gaseous SeO2F (name: fluorodioxoselenium) was studied in G0W0@ωB97X-D3(BJ)//ωB97X-D3(BJ) (remark: not checked against measurements), where its binding energy of occupied level 7, counted from the highest, with levels of like energy grouped equals 15.2 eV, its binding energy of occupied level 8, counted from the highest, with levels of like energy grouped equals 15.4 eV, its binding energy of occupied level 9, counted from the highest, with levels of like energy grouped equals 16.0 eV, its binding energy of occupied level 10, counted from the highest, with levels of like energy grouped equals 17.1 eV, its binding energy of occupied level 11, counted from the highest, with levels of like energy grouped equals 17.1 eV and its binding energy of occupied level 12, counted from the highest, with levels of like energy grouped equals 17.3 eV.
A Si atom (bonded to 2 N at 1.74 to 1.76 Å and 2 Si at 2.29 to 2.43 Å; 1.0 Å from the defect's centre; 2.6 Å into the amorphous Si2N2O from the interface) at an N vacancy (charge -1; 3.2 Å into the amorphous Si2N2O from the interface) in a stack of Si2N2O on Si(001) was studied in hybrid DFT (HSE06) (remark: one small model of the interface), where its IAO partial charge on Si in the ground state equals 0.74 e.
Within DFT (r2SCAN), the hydrogen-aluminum pair (H_i–Al_Zn) in zinc-blende ZnTe (lowest-energy configuration for each charge state) (remark: the pair may not be bound; not checked against measurements) is found to have a lowest eigenvalue of the elastic dipole tensor in charge state +2, with the Fermi level at the VBM (positive for lattice expansion) of 8.0 eV, a middle eigenvalue of the elastic dipole tensor, charge state +2, EF at the valence band maximum (positive for lattice expansion) of 8.0 eV and a most positive principal value of the elastic dipole tensor for charge state +2, Fermi level pinned at the VBM (positive for an expansive defect) of 9.8 eV.
Within hybrid DFT (HSE06), Sr on Zr's site next to a vacancy of O in monoclinic ZrO2 (P21/c) (charge +1, spin 1/2, on the O site with 3 Zr at a mean 2.09 Å, about C1 symmetry, nucleus: O with 3 Zr at 2.04 to 2.11 Å, 2.7 Å from the atom with the most spin) (remark: this charge is never the stable one) is found to have an atomic p spin population ρp (PAW sphere) of 0.017 electrons.
The etch step (*Si)(*SiF)SiF2 + F(g) → (*SiF)SiF3 + *Si• (F• breaking the Si-Si back bond; once the site has reacted with 1 F2) on fluorine-terminated silicon (110) with one Si-F bond per top-layer atom (1.25 nm² slab model) was studied in r2SCAN+rVV10, where its change in the slab's outward dipole per simulation cell from the unreacted surface to the products before desorption equals -0.03 e Å.
An In atom (bonded to 5 O at 2.07 to 2.28 Å) in non-crystalline In-Zn oxide of metal composition In:Zn = 5:1 (quenched structure 7, no defects) was studied in r2SCAN with semicore states (remark: such values missed their lab check, which had only other elements; a learned potential made the glass), where its ¹¹⁵In NQCC (C_Q) equals -276 MHz.
Mo(C6H6)2* → Mo(C6H6)* + C6H6* on tetragonal MoSi2(112) (Si-terminated) with 6.1 Cl/nm² preadsorbed (lateral cell area: 1.65 nm²) was studied in harmonic transition-state theory on rev-vdW-DF2 (remark: this method missed its lab check on clean surfaces' barriers; the barrier may be too high, as the path starts above the reactants' lowest state; the surface itself rearranges; the layer rearranges into a higher form than its reference, and a lower one may exist; the search may have missed a lower arrangement of the layer; may include a further rebuilding of the surface; only an estimate, as no saddle converged; may be too fast, as any rise to the separated fragments isn't counted), where its log10 of the reactive sticking coefficient at 300 °C, neglecting site blocking by the layer equals -15.9.
A carbon atom occupying an oxygen lattice site (C_O) in c-indium(III) oxide (M_tot = 0 μ_B at q = +6, M_tot = 1 μ_B at q = +5) was studied in DFT (r2SCAN) (remark: it has rearranged away from the named sites; one charge is never the lowest (negative U); an unsure charge correction; the host also self-traps holes; such energies were too low in their lab check), where its vertical optical emission energy, defect to valence band, charge +5 before capture equals 0.12 eV.
Within r2SCAN+rVV10, the etch step F2(g) → 2 F (together on 1 Se) (F2 breaking its F-F bond) on monolayer MoSe2 (1.51 nm² slab model) (remark: not checked against measurements; no saddle was found) is found to have a ΔE‡ relative to the initial state of the path of 0.00 eV.
Within ωB97M-V//ωB97X-D3(BJ), the reaction Cr(CO)5(PH3)(g) + e⁻ → Cr(CO)5⁺(g) + PH3(g) + 2e⁻ (remark: not checked against measurements; far from the other functionals; the double hybrid and the other functionals disagree; a ground state's spin is unsure) is found to have a thermodynamic energy threshold E_thr at 0 K of 8.84 eV.
Within HSE06 on r2SCAN geometries, an H atom (neighbours Zn at 1.62 Å (which has 3 O), Zn at 1.67 Å (3 O); nearest O at 2.63 and 2.64 Å) at an O vacancy holding one H (charge -1; as H on metal; the missing O was bonded to 1 Ga and 3 Zn; nearest metals Zn at 1.7 Å, Ga at 1.8 Å, Zn at 2.1 Å, Zn at 2.1 Å and Ga at 3.4 Å) in a-InGaZnO (In:Ga:Zn = 1:3:6) (remark: such values missed their lab check, which had only other elements; a learned potential made the glass; it may ionize in a larger cell; metals trap two of the electrons, and in HSE06 such forms are almost never as stable as charge +1) is found to have a C_Q(²H) of 0.066 MHz and a η (EFG) of 0.60.
Within BEEF-vdW on rev-vdW-DF2 geometries, an ordered monolayer of the phosphonic acid C7H9O3P (R-PO(OH)2 → RPO3H* + ½ H2, R = benzyl) on bare Ru(0001) (4.54 molecules per nm², 2 per cell) (remark: this kind of calculation missed its lab check; such changes were mostly too negative) is found to have a work function shift relative to the uncoated surface of -2.25 eV.
Within r2SCAN+rVV10//rev-vdW-DF2, the reaction BH2OC(CF3)(CHC(CF3)(O))* → hfac* + BH2* on Cu(111) (hfac: hexafluoroacetylacetonate) (remark: the same calculation in rev-vdW-DF2 missed its lab check; a lower, chelated state may have been missed) is found to have a transition-state energy relative to the adsorbed reactant of 0.79 eV.
An antimony atom occupying a magnesium lattice site (Sb_Mg) in MgZn3Se4 (P-43m, cubic) (chemically ordered alloy) was studied in hybrid DFT (HSE06), where its emission linewidth at 300 K for electron capture by the +2 charge state equals 0.33 eV.
Within TASK on r2SCAN geometries, F-43m CdTe containing 9.0×10²⁰ cm⁻³ of Sb_Te defects (6.25% of Te sites) (neutral dopants in a periodic supercell, lattice constants fixed at the undoped r2SCAN+rVV10 values, without SOC) (remark: not checked against measurements) is found to have a Fermi level position below the valence band maximum of the undoped host at the same hole concentration with a jellium background of 0.198 eV.
Within DFT (r2SCAN), osmium diffusing by the vacancy mechanism in iridium oxide (P4_2/mnm, tetragonal) (substitutional on the Ir site, paired with V_Ir) (remark: not checked against measurements) is found to have an Eb(solute–vacancy), with Eb > 0 for attraction of 0.55 eV.
Within r2SCAN+rVV10//rev-vdW-DF2, the elementary reaction cyclo[CCHCHCHCH]_ads → cyclo[CCCHCHCH]_ads + H_ads over Al/Cu-terminated eta2-CuAl(001) (axis setting b < c < a) (remark: the same calculation in rev-vdW-DF2 missed its lab check) is found to have a transition-state energy relative to the adsorbed reactant of 1.67 eV.
Within LAK on r2SCAN geometries, an O atom (bonded to 1 In, 1 Ga and 1 Zn; 3.34 Å from the defect) at an O vacancy (charge 0; the missing O was bonded to 2 In and 2 Zn; nearest metals In at 1.6 Å, Zn at 1.8 Å, In at 2.3 Å, Zn at 2.5 Å and Zn at 3.4 Å) in a-InGaZnO (In:Ga:Zn = 2:1:3) (remark: such values missed their lab check; a learned potential made the glass) is found to have a ¹⁷O NMR quadrupolar coupling parameter C_Q of 2.85 MHz.
Within transition-state theory on RPBE//r2SCAN+rVV10, the reaction O-VOCl2* + H2O → O-VCl2(OH)2* (addition across a double bond; following O-H* + VOCl3 → O-VOCl2* + HCl; the grafted V is bonded to one O of the surface) on SiO2(101) surface (α-cristobalite) bearing 4.9 OH/nm² as single silanols (lateral cell area of 1.63 nm²) (remark: not checked against measurements) is found to have a log₁₀ of the first-order rate constant for reaction from the adsorbed state, in s⁻¹, at 300 °C of -0.2 and a log₁₀ of the first-order rate constant for reaction from the adsorbed state, in s⁻¹, at 400 °C of 1.4.
Within r2SCAN+rVV10, the band of the C-C stretch of CH bonded to two C and Pt (mixed with the bend of CH bonded to two C and Pt; the higher in wavenumber of 2 such; one mode per cell) at the reacting site after the step Pt(MeCp)Me3 → C9H15Pt* + H* (Pt(MeCp)Me3 dissociates at a C-H bond of the ring's methyl) on Ir(111) with a (2×2) O adlayer at quarter-monolayer coverage in fcc hollows (A_cell = 1.0 nm²) (remark: the product may have lower forms) is found to have a bond length averaged over the stretching bonds of 1.401 Å, a Cartesian harmonic force constant k coupling the two atoms along their bond of 31.5 eV/Å² and a fraction of the band's vibrational character from the assigned motion of 55 %.
Within HISS, near-interfacial V_O defect with one S atom added, a-Al2O3 on a-InGaZnO4 (distance from interface 1 into the amorphous InGaZnO4: 2.4 Å) (remark: one site in one model; shallow levels aren't counted; the passivant doesn't stay bonded at the defect; includes a wider rearrangement of the stack; a more oxidized form may be more stable; a charge that is stable in HSE06 wasn't tried in r2SCAN) is found to have a stable charge state q at EF = EV (amorphous InGaZnO4) of 6 e.
Within r2SCAN molecular dynamics, the recoil ejection of HfS from the surface of reconstructed m-HfO2(001) (initially bare) with 11.4 O→S substitutions per nm² (collective outward surface-normal recoil of 19.54 eV on HfS with its co-shared ligands, 2 Hf-O, 4 Hf-S and 2 S-Hf substrate bonds, Hf 1.36 Å below the highest atom, 1.06 nm² cell, 0 K, one trajectory) is found to have a kinetic energy of the HfS centre-of-mass motion normal to the surface after 106.32 fs of 7.12 eV, a kinetic energy of the HfS centre-of-mass motion normal to the surface after 127.17 fs of 5.31 eV, a kinetic energy of the HfS centre-of-mass motion normal to the surface after 151.03 fs of 3.92 eV, a kinetic energy of the HfS centre-of-mass motion normal to the surface after 178.03 fs of 2.86 eV, a kinetic energy of the HfS centre-of-mass motion normal to the surface after 211.03 fs of 1.94 eV and a kinetic energy of the HfS centre-of-mass motion normal to the surface after 253.03 fs of 1.35 eV.
Within HISS, an In vacancy near the interface of pseudomorphic In0.5Ga0.5As on InP(001) (5.1 Å into the In0.5Ga0.5As from interface 1, at a site bonded to 4 As) (remark: one site in one model; the defect moves or rebonds away from this site; not converged with the cell's size; the same calculation in HSE06 missed its lab check) is found to have an E(+3/+1) − EV, with EV of In0.5Ga0.5As of 0.23 eV and an E(+1/-2) − EV, with EV of In0.5Ga0.5As of 0.61 eV.
The ligand transfer O* + Hhfac → O-H* + hfac*, which hands hfac to a top La atom (originally bonded to 6 O) on bare hexagonal La2O3(0001) (1.20 nm² cell) was studied in RPBE//r2SCAN+rVV10 (remark: not checked against measurements), where its reaction energy referenced to the separated reactants equals -0.85 eV.
a V_O carrying 2 extra H atoms near the Al2O3/GaN(0001) heterointerface (1.1 Å into amorphous Al2O3 from interface 1 (Ga face, (0001), of GaN)) was studied in HISS (remark: one site in one model; a metastable level in HSE06; the passivant doesn't stay bonded at the defect; includes a wider rearrangement of the stack; the same calculation in HSE06 missed its lab check), where its E(+4/+3) − EV, with EV of GaN equals 2.30 eV.
The band of the Hf-O stretch of O bonded to Al and Hf (mixed with the antisymmetric Al-O stretch of O bonded to three Al and Hf; Al-O stretch of O bonded to three Al and Hf; one mode per cell) at the reacting site after the step HfCl3* → HfCl2* + Cl* (earlier: HfCl4 dissociates at its bond to Cl) on clean (0001) face of α-phase Al2O3 (A_cell = 1.4 nm²) was studied in DFT-PBEsol (remark: such values missed their lab check in r2SCAN+rVV10; other bonds also changed, which the equation doesn't show; the product may have lower forms; less sure, as it couples to atoms that were held), where its band position (harmonic approximation) equals 661 cm^-1.
Within DFT-PBEsol, the band of the O-H stretch of OH bonded to Ga and In (one mode per cell) at the reacting site before the step O-H* + O-AlMe2* → (O)2AlMe* + CH4 (earlier: AlMe3 monomer binds at O-H and loses Me as CH4) on amorphous InGaZnO4 surface carrying 6.9 × 10¹⁴ OH/cm² (A_cell = 1.2 nm²) (remark: such values missed their lab check in r2SCAN+rVV10; one small patch, and a learned potential made the glass) is found to have a band position (harmonic approximation) of 3687 cm^-1.
Zn_Si defect near the interface between amorphous SiO2 and the amorphous InGaZnO4 beneath it (z = 2.3 Å into a-SiO2 (z = 0 at interface 1), bonding neighbors: 4 O) was studied in HISS (remark: one site in one model; includes a wider rearrangement of the stack; involves a charge at which the stack's own anions bond to each other; not converged with the cell's size; the same calculation in HSE06 missed its lab check), where its Et − Ev (+2/+1), a-InGaZnO4 equals 1.29 eV, its Et − Ev (+1/0), a-InGaZnO4 equals 1.81 eV and its Et − Ev (0/-1), a-InGaZnO4 equals 2.74 eV.
The gallium-gallium pair (Ga_Sn–Ga_Sn) in rutile tin dioxide (charge -1, spin 1/2, about Cs symmetry, nucleus: Sn with 6 O at 2.04 to 2.18 Å, 2.18 Å from the atom with the most spin) was studied in hybrid DFT (HSE06) (remark: the isotropic part lacks core polarization), where its ¹¹⁹Sn isotropic hyperfine parameter equals 148 MHz and its anisotropic ¹¹⁹Sn hyperfine coupling constant b (A∥ = a + 2b) equals 7.64 MHz.
Within HISS, an In dangling bond (backed by two As and two O) near the interface of Al2O3 on In-terminated InAs(001) (1.0 Å into the InAs from interface 1, the upper cation-terminated (001) face of InAs against Al2O3, total charge +1, reaction: In-H + H on an anion → bare In + H2) (remark: one path at one site in one model; may include a change elsewhere in the stack; the reactants have a lower arrangement; not checked against measurements) is found to have an energy barrier from the initial state to the transition state of 0.02 eV and a total-energy change from initial to final state of -0.82 eV.
A sodium atom occupying an aluminum lattice site (Na_Al) in Al2SbAs (P-4m2, tetragonal) (ordered structure, atoms exchanged with the bulk elements) was studied in r2SCAN+rVV10 with HSE06 band edges + a polaron self-interaction correction (remark: not checked against measurements), where its ΔHf (EF = E_VBM + Eg/2) equals 1.82 eV and its ground-state defect charge for EF − EV = Eg/2 equals -1 e.
the gas-phase reaction InCl2(Me-amd) → InCl2 + Me-amd (Me-amd: N,N'-dimethylacetamidinato) was studied in a collision-limit estimate on ωB97M-V//PBE0-D3(BJ) (remark: not checked against measurements), where its upper-limit estimate of log10(k∞ / s⁻¹) at T = 200 °C equals -17.7, its upper-limit estimate of log10(k∞ / s⁻¹) at T = 300 °C equals -11.1 and its upper-limit estimate of log10(k∞ / s⁻¹) at T = 400 °C equals -6.4.